Computed values

In2PSb, (11-20) film, about 9 Å thick ({110} on the underlying cubic axes), with As for the outermost Sb
functional: PBE
average distance from each atom to its closest neighbor: 2.627 Å
vertical distance between the top and bottom atoms: 7.243 Å
distance from a substituted site to the nearest host atom in the film: 2.673 Å